First-principles data

DFT-PBEsol run on SrAlInSnO6 (R3), -1% biaxial strain in the (11-20) plane finished: volume = 14.2 Å³ per atom
LAK run on ScInN2 (Pmmm) (remark: doubtful) finished: harmonic average of the effective mass of holes over crystal directions = 0.493 m_e